DFT-PBE gives CoNiSi4 (cobalt nickel silicide) (space group R-3m, #166) (+1.5% uniaxial strain along [0001]) a length of lattice vector a of 3.790 angstrom, a c lattice constant of 18.95 angstrom, a ρ_calc of 4.859 g/cm³, an average nearest-neighbor distance of 2.322 angstrom, a distance from nickel to the closest atom in its first coordination shell of 2.345 angstrom and a d_max from Ni to its first coordination shell of 2.392 angstrom.
DFT-PBEsol gives a sheet of MoW2S4Se2 a length of lattice vector a of 3.186 angstrom, a unit-cell edge length b of 16.54 angstrom, an average nearest-neighbor distance of 2.422 angstrom and a vertical distance between the top and bottom atoms of 3.299 angstrom.
DFT-PBEsol predicts that Cd4Hg2SeTe5 (space group P3m1) (+2.4% biaxial strain in the (0001) plane) has a length of lattice vector a of 4.663 angstrom, a c lattice constant of 21.82 angstrom, a ρ_calc of 6.336 g/cm³, an average nearest-neighbor distance of 2.792 angstrom, a distance from selenium to the closest atom in its first coordination shell of 2.681 angstrom and a d_max from Se to its first coordination shell of 2.763 angstrom.
rev-vdW-DF2 gives Ge2SbAsTe5 (space group P3m1, #156) (-0.5% biaxial strain in the (0001) plane) a length of lattice vector a of 4.191 angstrom, a c lattice constant of 16.98 angstrom, a ρ_calc of 6.300 g/cm³, an average nearest-neighbor distance of 2.951 angstrom, a distance from germanium to the closest atom in its first coordination shell of 2.956 angstrom and a d_max from Ge to its first coordination shell of 3.004 angstrom.
PBE+U gives PrCrTeO6 (space group P-31c) a length of lattice vector a of 5.233 angstrom and a c lattice constant of 10.33 angstrom.
DFT-PBE predicts that Ge5Si7 (space group P3m1, #156) has a length of lattice vector a of 3.946 angstrom, a c lattice constant of 19.30 angstrom, a ρ_calc of 3.572 g/cm³ and an average nearest-neighbor distance of 2.401 angstrom.
DFT-PBE predicts that Cr3Re3C (chromium rhenium carbide) (space group Fd-3m, #227) has a length of lattice vector a of 11.08 angstrom.
PBE+U gives EuY2O4 (space group Fd-3m) a length of lattice vector a of 9.809 angstrom.
rVV10 predicts that MoWS2Te2 (space group P-6m2, #187) (+1.6% biaxial strain in the (0001) plane) has a length of lattice vector a of 3.453 angstrom, a c lattice constant of 13.22 angstrom, a ρ_calc of 7.287 g/cm³, an average nearest-neighbor distance of 2.623 angstrom, a distance from tungsten to the closest atom in its first coordination shell of 2.748 angstrom and a d_max from W to its first coordination shell of 2.748 angstrom.
DFT-r2SCAN gives Pt6GeSi2 (space group P-6, #174) a length of lattice vector a of 6.535 angstrom, a c lattice constant of 3.617 angstrom, a ρ_calc of 16.13 g/cm³, an average nearest-neighbor distance of 2.457 angstrom, a distance from silicon to the closest atom in its first coordination shell of 2.414 angstrom and a d_max from Si to its first coordination shell of 2.647 angstrom.
rev-vdW-DF2 predicts that ordered W0.25Mo0.75Se2 (space group Pmm2, #25) (-1.2% biaxial strain in the (010) plane) has a length of lattice vector a of 3.263 angstrom, a unit-cell edge length b of 13.15 angstrom, a c lattice constant of 5.652 angstrom, a ρ_calc of 7.554 g/cm³, an average nearest-neighbor distance of 2.531 angstrom and a distance from molybdenum to the closest atom in its first coordination shell of 2.529 angstrom.
DFT-PBE gives antifluorite rubidium sulphide (space group Fm-3m, #225) a length of lattice vector a of 7.802 angstrom, a ρ_calc of 2.839 g/cm³, an average nearest-neighbor distance of 3.378 angstrom, a distance from rubidium to the closest atom in its first coordination shell of 3.378 angstrom and a d_max from Rb to its first coordination shell of 3.378 angstrom. In experiments on it, a = 7.665 Å (fluorite or antifluorite type) and the density is 2.91 g/cm³ (cubic, 298 K).